Task: estimate the PET-MAD-S 1.6 (machine-learned potential) result for ordered Mg0.5Zn0.5SiN2 [Pc, No. 7].
Answer: ΔH_mix relative to ZnSiN2 (Pna21) and MgSiN2 (Pna21) -4.019 meV/atom

Task: estimate the HSE03 result for the (100) surface of In3NAs2 [Imm2] (8.0 Å film).
Answer: calculated E_g 1.25 eV

Q: What does WC give for corundum-type Ti2O3 [R-3c] (remark: doubtful)?
A: The density of states N(E) averaged over approximately E_F ± 0.2 eV is 0.415 states/eV per atom.

Q: What does optB88-vdW give for a neutral S vacancy (site 2 of 7) in TaW3S7Se [P3m1] (36-atom cell, from the pure elements) (remark: doubtful: it includes the strain energy of another functional's geometry)?
A: The E_f is 3.51 eV.

Q: What does LAK give for WTaGe2Si2 [Cm, No. 8] (remark: doubtful: it includes the strain energy of another functional's geometry)?
A: The ΔH_mix relative to WGeSi (Cm) and TaGeSi (Cm) is 6.007 meV/atom.

Q: What does HSE give for Ga4AgCuLi2S8 [Amm2, No. 38]?
A: The calculated E_g is 2.45 eV.

Q: What does DFT-LDA give for a neutral Te vacancy in Ge4SSe2Te [Pm] (32-atom cell, from the pure elements) (remark: doubtful: it includes the strain energy of another functional's geometry)?
A: The E_f is 1.86 eV.

Task: estimate the PBE+D3(BJ) result for a sheet of GaSbTe3 [R3m, No. 160] (2 layers).
Answer: cleavage energy 0.52 J/m2

Q: What does rev-vdW-DF2 give for Nb2AlC MAX phase [P63/mmc]?
A: The density of states N(E) averaged over approximately E_F ± 0.4 eV is 0.366 states/eV per atom.

Task: estimate the r2SCAN+D3(BJ) result for As substituting for Te in Bi2TeI [R-3m] (1 in 8).
Answer: calculated largest energy gap near the Fermi level 0.256 eV and calculated occupied-unoccupied gap 0.000 eV

Task: estimate the GGA-PBEsol result for a (110)-oriented surface of sodium iodide (NaI) [Fm-3m, No. 225] (11.3 Å film).
Answer: γ_surf 0.23 J/m2

Task: estimate the vdW-DF result for a neutral Mo vacancy (site 3 of 3) in Mo3TaS6Se2 [P3m1] (36-atom cell).
Answer: density of states N(E) averaged over approximately E_F ± 0.4 eV 0.389 states/eV per atom